## Ag4TiSiTe6 [Cm]
DFT-HSE06 results
calculated band-gap energy: 0.81 eV

## Ca4Ag3PdZn2 [C2]
optB88-vdW results
remark: doubtful: it includes the strain energy of another functional's geometry
E_f: -0.45 eV atom⁻¹